Computed values

r2SCAN run on CaSrTi2O6 (Amm2, orthorhombic), (001)-plane biaxial strain: -3%, cell clamped out of plane finished: hole effective mass (harmonic mean over directions) = 1.180 m₀, ⟨σ∥⟩ (tension positive) = -15.28 GPa